First-principles data

Formula & Space group & Method & Heat of formation [eV/atom] \\
\hline
Ru$_{2}$Al$_{2}$Cu & P4/m & MS-PBEl & -0.45 \\
Al$_{6}$CoFe$_{5}$ & Cmmm & PBEsol & -0.40 \\